Within HSE06, interstitial H in rutile TiO2 (P42/mnm) (charge 0, spin 1/2, about C1 symmetry, nucleus: Ti with 6 O at 1.88 to 2.02 Å, 2.83 Å from the atom with the most spin) (remark: hardly checked against measurements for such a metal; much of the isotropic part may be the PAW potential's error; the orbital term is left out, and may be large) is found to have a principal titanium-47 hyperfine parameter closest to zero of -0.09 MHz, an intermediate-magnitude principal value of the ⁴⁷Ti hyperfine tensor of 2.91 MHz, a ⁴⁷Ti principal hyperfine coupling constant (largest in magnitude) of 5.89 MHz and a core-polarization contribution to the ⁴⁷Ti isotropic hyperfine coupling of 6.62 MHz.